r2SCAN run on Sr6GaRu2O12 (C2/m) finished: saturation magnetic polarisation Js = 0.20 T, Fermi-level spin polarization = -100 %